Crystal & Space group & Functional & Result & expt. \\
\hline
antiperovskite Y$_{3}$TlC & - & r2SCAN & share of the positive part of the expansion at 300 K that modes with a negative Grüneisen parameter cancel, by r2SCAN 0.00 %; mean linear thermal expansion at 300 K in the full quasi-harmonic approximation by r2SCAN 8.8 10⁻⁶/K & - \\
Cu$_{3}$SbSe$_{4}$ & I$\bar{4}$2m & r2SCAN & share of the positive part of the expansion at 300 K that modes with a negative Grüneisen parameter cancel, by r2SCAN 14 %; mean linear thermal expansion at 300 K in the full quasi-harmonic approximation by r2SCAN 11.8 10⁻⁶/K; adiabatic warming under pressure at 300 K by r2SCAN 5.57 K/GPa & linear thermal expansion coefficient = 12.4 10⁻⁶/K (300 K) \\
Zr6Co16Ge7 & Fm-3m & r2SCAN & share of the positive part of the expansion at 300 K that modes with a negative Grüneisen parameter cancel, by r2SCAN 0.00 %; mean linear thermal expansion at 300 K in the full quasi-harmonic approximation by r2SCAN 10.8 10⁻⁶/K & - \\
ordered ZrGe$_{0.25}$Si$_{0.75}$ & P2$_{1}$/m & r2SCAN & share of the positive part of the expansion at 300 K that modes with a negative Grüneisen parameter cancel, by r2SCAN 0.00 %; mean linear thermal expansion at 300 K in the full quasi-harmonic approximation by r2SCAN 8.2 10⁻⁶/K & - \\
antiperovskite Y$_{3}$SnC & - & r2SCAN & share of the positive part of the expansion at 300 K that modes with a negative Grüneisen parameter cancel, by r2SCAN 0.00 %; mean linear thermal expansion at 300 K in the full quasi-harmonic approximation by r2SCAN 9.1 10⁻⁶/K & - \\
Li4PbO4 & Cmcm & r2SCAN & share of the positive part of the expansion at 300 K that modes with a negative Grüneisen parameter cancel, by r2SCAN 2 %; mean linear thermal expansion at 300 K in the full quasi-harmonic approximation by r2SCAN 16.0 10⁻⁶/K; product of Young's modulus and the square of r2SCAN's mean linear expansion at 300 K 23.7 J/(m³ K²) & - \\
Gd$_{3}$Pd$_{4}$ & R$\bar{3}$ & r2SCAN & share of the positive part of the expansion at 300 K that modes with a negative Grüneisen parameter cancel, by r2SCAN 1 %; mean linear thermal expansion at 300 K in the full quasi-harmonic approximation by r2SCAN 13.3 10⁻⁶/K & - \\
Cr$_{4}$SnSe$_{8}$ & F$\bar{4}$3m & r2SCAN & share of the positive part of the expansion at 300 K that modes with a negative Grüneisen parameter cancel, by r2SCAN 0.00 %; mean linear thermal expansion at 300 K in the full quasi-harmonic approximation by r2SCAN 10.6 10⁻⁶/K & - \\
rocksalt ZrN & - & r2SCAN & share of the positive part of the expansion at 300 K that modes with a negative Grüneisen parameter cancel, by r2SCAN 0.00 %; mean linear thermal expansion at 300 K in the full quasi-harmonic approximation by r2SCAN 6.9 10⁻⁶/K; thermal pressure coefficient from 300 to 1000 K by r2SCAN 6.08 MPa/K & linear thermal expansion coefficient = 7.03 10⁻⁶/K (ceramic, mean up to this temperature) \\
K4Si23 & Pm-3n & r2SCAN & share of the positive part of the expansion at 300 K that modes with a negative Grüneisen parameter cancel, by r2SCAN 0.00 %; mean linear thermal expansion at 300 K in the full quasi-harmonic approximation by r2SCAN 9.5 10⁻⁶/K & - \\
G-phase Sc$_{6}$Ni$_{16}$Ge$_{7}$ & - & r2SCAN & share of the positive part of the expansion at 300 K that modes with a negative Grüneisen parameter cancel, by r2SCAN 0.00 %; mean linear thermal expansion at 300 K in the full quasi-harmonic approximation by r2SCAN 12.0 10⁻⁶/K; estimated high-temperature thermal pressure coefficient by r2SCAN 5.42 MPa/K & - \\
Ca$_{3}$Rh$_{7}$B$_{2}$ & R$\bar{3}$m & r2SCAN & share of the positive part of the expansion at 300 K that modes with a negative Grüneisen parameter cancel, by r2SCAN 0.00 %; mean linear thermal expansion at 300 K in the full quasi-harmonic approximation by r2SCAN 10.6 10⁻⁶/K; thermal stress on silicon for each kelvin (from the expansion by r2SCAN) 1.66 MPa/K & - \\
coesite (SiO2) & C2/c & r2SCAN & share of the positive part of the expansion at 300 K that modes with a negative Grüneisen parameter cancel, by r2SCAN 47 %; mean linear thermal expansion at 300 K in the full quasi-harmonic approximation by r2SCAN 1.1 10⁻⁶/K; product of Young's modulus and the square of r2SCAN's mean linear expansion at 300 K 0.196 J/(m³ K²) & SiO2 (amorphous, fused silica): linear thermal expansion coefficient = 0.54 10⁻⁶/K (fiber) \\
KEuMo$_{2}$O$_{8}$ & P$\bar{1}$ & r2SCAN & share of the positive part of the expansion at 300 K that modes with a negative Grüneisen parameter cancel, by r2SCAN 0.00 %; mean linear thermal expansion at 300 K in the full quasi-harmonic approximation by r2SCAN 19.9 10⁻⁶/K; adiabatic warming under pressure at 300 K by r2SCAN 7.15 K/GPa & - \\
monoclinic AlNbO$_{4}$ & - & r2SCAN & share of the positive part of the expansion at 300 K that modes with a negative Grüneisen parameter cancel, by r2SCAN 13 %; mean linear thermal expansion at 300 K in the full quasi-harmonic approximation by r2SCAN 3.5 10⁻⁶/K; thermal pressure coefficient from 300 to 1000 K by r2SCAN 2.76 MPa/K & - \\
Zr4TlC2 & Cmcm & r2SCAN & share of the positive part of the expansion at 300 K that modes with a negative Grüneisen parameter cancel, by r2SCAN 0.00 %; mean linear thermal expansion at 300 K in the full quasi-harmonic approximation by r2SCAN 7.3 10⁻⁶/K & - \\